InSiPS2 [P222] by DFT (r2SCAN) → volume 26 Å³/atom
gold indium gallium oxide AuInGa2O6 [I4/mcm] by DFT (r2SCAN) → volume 11 Å³/atom